Computed values

MgMo₂O₇ [P2₁/c, no. 14]; HSE06 hybrid DFT; calculated bandgap energy 5.1 eV
Ca2SiO4 [P-42m]; r2SCAN meta-GGA; net magnetization 0.0 Bohr magnetons per atom
Co₃NiAlSi₃(0 1 1) surface [Pm, no. 6]; r2SCAN meta-GGA; surface energy σ 1.9 J m⁻²
Cd₂BeTe₃ [Pna2₁, no. 33]; r2SCAN+rVV10; formation energy -0.5 eV atom⁻¹
Mn2Zn3Sb4 [P-3m1]; r2SCAN+rVV10; largest atomic magnetic moment 3.92 μ_B; μ0M 0.45 T; magnitude of the spin polarisation P at the Fermi energy 32 %; magnetic energy difference ΔE = E_other − EFM (lowest-energy other order) 47 meV per magnetic atom
ordered MnGe₀.₂₅Si₀.₇₅ [R3, no. 146]; r2SCAN meta-GGA; bulk modulus B0 169 GPa
MoPt₃P₅ [Pca2₁, no. 29]; r2SCAN+rVV10; average volume per atom 16 Å^3/atom
Pb₂Sb [P3̄m1, no. 164], non-spin-polarized; r2SCAN+rVV10; formation energy 0.0 eV atom⁻¹